Calculated properties

Calculations on orthorhombic Cd3MnTe4 (space group Pmm2) with PBEsol+U, on the structure from r2SCAN, of the electrons alone, at long wavelengths yield a birefringence of 0.016 and a refraction index of 2.874.
With DFT-r2SCAN, we obtain for MnVO3-II (remark: the magnetic order is undecided) a site magnetic moment (max.) of 4.01 μ_B, a volume magnetization μ0M of 1.43 T and a FM stabilisation energy against the most favourable competing order of 1 meV per magnetic atom.